{"formula": "Al3Co6MoNb2", "sg": "#123", "xc": "DFT (PBEsol)", "cell volume per atom [Å³ per atom]": 12.2}
{"formula": "vanadium monoarsenide (VAs)", "sg": "#109", "xc": "r2SCAN meta-GGA", "cell volume per atom [Å³ per atom]": 15.0}